bare Cu(111) slab, reaction Mo(C6H6)2 → C12H11Mo* + H* (by C-H scission), simulation cell cross-section 0.88 nm² by r2SCAN+rVV10 => dTS(C–H) of the bond cleaved in the reaction 1.55 Å, lower bound on the imaginary frequency of the transition state 739 cm^-1, ZPE(TS) − ZPE(separated reactants) -0.21 eV
bare Ru(0001), reaction [C8H18O3P]H* + Ru(EtCp)2 → [C8H18O3P]Ru(EtCp)* + EtCpH (Ru(EtCp)2 = bis(ethylcyclopentadienyl)ruthenium) at a full inhibitor layer of octylphosphonic acid (bound by OctPO3H2 → PC8H18O3* + ½ H2; 5.7 per nm²), 1.57 nm² cell, gas at 10 Pa by transition-state theory on r2SCAN+rVV10 (remark: not checked against measurements; a lower path may exist; an inhibitor lifts off the surface, over an unknown barrier; from a constrained structure, not a true saddle; with estimated vibrations) => Arrhenius activation energy for reaction from the adsorbed state (250 °C) 11.15 eV, log10 of the first-order pre-exponential factor for reaction of the adsorbed species in s⁻¹ at 250 °C 12.8, base-10 logarithm of the unimolecular rate constant from the adsorbed state in s⁻¹ at 250 °C -94.6, log10 of the reaction probability per surface collision at 250 °C -109.4